Calculated properties

crystal	case	theory	remark	PL band width W(0 K) for hole capture by the 0 state [eV]
baddeleyite-type hafnia	pair made of sulfur at the oxygen position and a missing oxygen atom, at O sites with 3 Hf neighbors (average 2.08 Å) and 3 Hf neighbors (average 2.08 Å), spin moment 1 μB in the +1 charge state and 0 μB in the 0 charge state, with the 0 charge state in a metastable structure	DD-r2SCAN	the host also self-traps holes; such values missed their lab check	0.47